DFT results

Ba₂CN₂I₂ (C2/m), (010) surface plane, 11.9 Å slab
functional: HISS
remark: doubtful: the cells may differ in a second way, such as a distortion that only some of them made, so their differences needn't come from the stated change
calculated energy band gap: 4.56 eV

ScLaSe₃ (scandium lanthanum selenide) (P2₁/m)
functional: OFR2
calculated energy band gap: 1.05 eV

KBaSb (potassium barium antimonide) (P6₃/mmc), (101̄0) surface plane, 10.3 Å slab
functional: DFT-r2SCAN
calculated energy band gap: 0.00 eV

InGa₃N₂As₂ (Cm), (010) surface plane, 5.4 Å slab
functional: HSE03
calculated energy band gap: 0.85 eV